Task: estimate the PBEsol result for Nb3WNi2Al6 (R3m).
Answer: bulk modulus 178 GPa

Task: estimate the PBEsol result for TaWMoC3 (R3).
Answer: volume 10.6 Å³ per atom

Task: estimate the r2SCAN+rVV10 result for HfSnS2Te2 (P3m1).
Answer: lowest q = 0 optical phonon frequency ν_opt (minus sign if imaginary) 16.80 1/cm

Q: What does PBEsol give for Sc2HfInC (P4/mmm) (under uniaxial strain of +1.5% in the [110] direction, other dimensions fixed)?
A: The N(E) within ~0.2 eV of EF is 0.413 states/eV per atom, the total energy per atom referenced to zero strain is 2.856 meV/atom and the stress along the uniaxial loading direction (positive for tension) is 3.308 GPa.

Task: estimate the optB86b-vdW result for In2GaAlSb2P2 (P1) (remark: doubtful: it includes the strain energy of another functional's geometry).
Answer: enthalpy of formation -0.20 eV per atom

Q: What does rVV10 give for InAl3N3Sb (P3m1)?
A: The lowest q = 0 optical phonon frequency ν_opt (minus sign if imaginary) is 28.17 1/cm.

Q: What does RPA@r2SCAN give for Mo2SiGe (Cmmm)?
A: The enthalpy of formation is 0.11 eV per atom.

Q: What does HSE06 give for Mn2Pb (P63/mmc)?
A: The calculated bandgap is 0.00 eV.

Q: What does PBEsol give for Ta2SiP3 (P-4m2) (remark: without LO-TO splitting)?
A: The highest Γ-point phonon frequency is 385 1/cm.

Task: estimate the PBEsol result for Rb2Te5 (C2/m).
Answer: volume 37.9 Å³ per atom

Task: estimate the r²SCAN result for Mg4SSe2Te (P-4m2) (under uniaxial strain of +1.6% in the [110] direction, other dimensions fixed).
Answer: average nearest-neighbor distance ⟨dNN⟩ 2.583 angstrom, min. Se–1NN distance 2.593 angstrom and d_max from Se to its first coordination shell 2.603 angstrom

Task: estimate the r²SCAN result for MgZr2N (R3m).
Answer: phonon contribution to the basal-plane electrical resistivity at 300 K 28.45 μΩ·cm, phonon-induced electrical resistivity in the c direction at 300 K 44.41 μΩ·cm, λe-ph 0.395 and mean free path of electrons at 300 K 5.497 nm

Q: What does PBEsol give for ZrIn2Ga (I4/mmm) (at 1.5 GPa)?
A: The calculated bandgap is 0.00 eV.

Task: estimate the r²SCAN result for MnCr7 (I4/mmm) (remark: doubtful).
Answer: enthalpy of formation 0.02 eV per atom

Q: What does RS-DDH give for KH (P63/mmc)?
A: The calculated bandgap is 5.79 eV.

Task: estimate the r²SCAN result for CuCNS (P63mc) (+1% biaxial strain in the (10-10) plane, other dimensions held).
Answer: average nearest-neighbor distance ⟨dNN⟩ 1.473 angstrom, min. Cu–1NN distance 1.894 angstrom and d_max from Cu to its first coordination shell 1.894 angstrom